compound & symmetry & functional & result \\
\hline
InGa5P6 & P3m1 & MACE-MPA-0+D3(BJ) (machine-learned potential) & isotropic shear modulus μ (Hill approximation) 37.97 GPa; modulus of elasticity (Hill average) 98.52 GPa; C11 131.6 GPa; C12 59.59 GPa; C13 43.61 GPa; C33 174.6 GPa \\
Zr4Sc2C3 & C2/m & PET-OMat-S (machine-learned potential) & isotropic shear modulus μ (Hill approximation) 47.01 GPa; modulus of elasticity (Hill average) 122.5 GPa; max. Γ phonon freq. (computed cell) 564.1 cm⁻¹; mixing enthalpy with respect to R-3m Sc2C and R-3m Zr2C 0.715 meV per atom; isotropic Poisson ratio (VRH) 0.302; longitudinal sound velocity vl (polycrystalline) 5.645 km s⁻¹ \\
Ba4SnGeSeS7 & P1 & HSE06 & isotropic shear modulus μ (Hill approximation) 13.07 GPa; modulus of elasticity (Hill average) 33.21 GPa; max. Γ phonon freq. (computed cell) 392.9 cm⁻¹; mixing enthalpy with respect to P1 Ba4Sn2SeS7 and P1 Ba4Ge2SeS7 7.279 meV per atom; isotropic Poisson ratio (VRH) 0.270; longitudinal sound velocity vl (polycrystalline) 3.165 km s⁻¹ \\
RbLaO2 & R-3m & PET-OMAD-S (machine-learned potential) & isotropic shear modulus μ (Hill approximation) 60.06 GPa; modulus of elasticity (Hill average) 147.0 GPa; C11 180.2 GPa; C12 50.57 GPa; C13 12.26 GPa; C33 294.6 GPa \\
SrZrCu2 & P4/mmm & PET-OMat-S (machine-learned potential) & isotropic shear modulus μ (Hill approximation) 25.74 GPa; modulus of elasticity (Hill average) 67.00 GPa; C11 90.06 GPa; C12 44.49 GPa; C13 32.49 GPa; C33 107.7 GPa \\
HfCuAl2 & P4/mmm & PET-OMat-S (machine-learned potential) & isotropic shear modulus μ (Hill approximation) 65.05 GPa; modulus of elasticity (Hill average) 163.6 GPa; C11 174.9 GPa; C12 76.63 GPa; C13 83.03 GPa; C33 175.5 GPa \\
ordered BaS0.25Se0.75 & P4/mmm & LDA & isotropic shear modulus μ (Hill approximation) 25.41 GPa; modulus of elasticity (Hill average) 64.26 GPa; C11 77.54 GPa; C12 44.59 GPa; C13 14.31 GPa \\
ordered Si0.5Ge0.25Sn0.25 & P-4m2 & PET-OMAD-S (machine-learned potential) & isotropic shear modulus μ (Hill approximation) 36.15 GPa; modulus of elasticity (Hill average) 91.68 GPa; C11 120.3 GPa; C12 28.16 GPa; C13 49.13 GPa; C33 98.89 GPa \\
CdB2PbO6 & R-3 & SevenNet-0 (machine-learned potential) & isotropic shear modulus μ (Hill approximation) 38.47 GPa; modulus of elasticity (Hill average) 102.1 GPa; C11 192.1 GPa; C12 90.21 GPa; C13 66.35 GPa; C33 106.8 GPa \\
InGaAl2P4 & Amm2 & r2SCAN & isotropic shear modulus μ (Hill approximation) 47.39 GPa; modulus of elasticity (Hill average) 119.6 GPa; isotropic Poisson ratio (VRH) 0.262; Vickers hardness HV from an empirical formula 7.156 GPa; longitudinal sound velocity vl (polycrystalline) 6.500 km s⁻¹ \\
Y2ScGa6 & P6/mmm & PET-OMAD-S (machine-learned potential) & isotropic shear modulus μ (Hill approximation) 45.46 GPa; modulus of elasticity (Hill average) 113.5 GPa; C11 170.7 GPa; C12 52.47 GPa; C13 53.95 GPa; C33 73.53 GPa \\
Ga3AlN2P2 & Cm & PET-OMat-S+D3(BJ) (machine-learned potential) & isotropic shear modulus μ (Hill approximation) 63.96 GPa; modulus of elasticity (Hill average) 161.3 GPa; isotropic Poisson ratio (VRH) 0.261; Vickers hardness HV from an empirical formula 9.658 GPa; longitudinal sound velocity vl (polycrystalline) 6.667 km s⁻¹; polycrystalline shear wave velocity 3.792 km s⁻¹ \\